Simulation summary

β-trisilicon tetranitride, Pt_Si defect, charge -4, Pt relaxed off the site, no free-carrier scattering, 1e20 defects/cm³ by HSE06 (partly with r2SCAN force constants) + T-matrix and Boltzmann transport (remark: the same calculation in r2SCAN missed its lab check on dopants that give free carriers; the defect's scattering is probably a little low; this method makes the pure crystal's conductivity far too high) => average rate of phonon scattering by defects at 2 THz from bond-stiffness changes alone 1.3 ns⁻¹, average rate of phonon scattering by defects at 3 THz from bond-stiffness changes alone 12 ns⁻¹, average rate of phonon scattering by defects at 4 THz from bond-stiffness changes alone 32 ns⁻¹, average rate of phonon scattering by defects at 6 THz from bond-stiffness changes alone 230 ns⁻¹, average rate of phonon scattering by defects at 8 THz from bond-stiffness changes alone 250 ns⁻¹, average rate of phonon scattering by defects at 12 THz from bond-stiffness changes alone 250 ns⁻¹
O2* → 2 O* on Ru(10-15) by r2SCAN+rVV10//rev-vdW-DF2 (remark: the same calculation in rev-vdW-DF2 missed its lab check; it probably has a faster way to split) => barrier height from the adsorbed reactant to the transition state 0.02 eV, apparent activation energy relative to the gas-phase reactant -2.77 eV
the reaction SiBr2CH3* → CH3* + SiBr2* on Si-terminated TaSi2(10-12) by rev-vdW-DF2 (remark: not checked against measurements) => energy change of the surface reaction, each species adsorbed on its own 0.14 eV
a Si dangling bond (backed by two Ge and one O) near the interface of HfO2/SiO2 on Si0.75Ge0.25(001) strained to Si, 0.4 Å into the Si0.75Ge0.25 from interface 4, the lower (001) face of Si0.75Ge0.25 against SiO2, total charge 0, reaction: among the atoms of Si-Cl + H2O, a step that breaks Si-Cl and forms Si-O, Hf-Cl and Cl-H by HISS (remark: one path at one site in one model; the reactants have a lower arrangement; not checked against measurements) => reaction energy -1.09 eV
dehydrated amorphous SiO2 with strained, exposed Si sites and 1.4 free OH/nm², O atom (bonded to H and C) of intact adsorbed HCOOH, coverage 0.69 per nm² by r2SCAN ΔSCF on r2SCAN+rVV10 geometries (remark: not checked against measurements; one small patch, and a learned potential made the glass; the surface is metastable, as it has a lower form; at best metastable, as a reacted form is lower; less sure, as electrons probably drifted into a level that the hole pulls down) => O 1s binding energy shift relative to O bonded to H and C in gas-phase HCOOH 1.85 eV, final-state (screening) part of the O 1s shift (relative to O bonded to H and C in gaseous HCOOH) -0.92 eV
amorphous In-Ga-Zn oxide (In:Ga:Zn = 1:3:2), O atom (bonded to 1 In and 2 Ga at 1.85 to 2.28 Å), defect-free, quenched sample 4 by r2SCAN with semicore states (remark: such values missed their lab check; a learned potential made the glass) => NQCC C_Q for ¹⁷O 5.16 MHz
CNH2* → NH2* + C* on Ni/Si-terminated NiSi(111) by r2SCAN+rVV10//rev-vdW-DF2 (remark: not checked against measurements; the surface itself rearranges) => energy change of the surface reaction, each species adsorbed on its own -0.61 eV
the reaction NHNH* → NHN* + H* on Mo/N-terminated β-Mo2N(001) by r2SCAN+rVV10//rev-vdW-DF2 (remark: not checked against measurements) => energy change of the surface reaction, each species adsorbed on its own -0.05 eV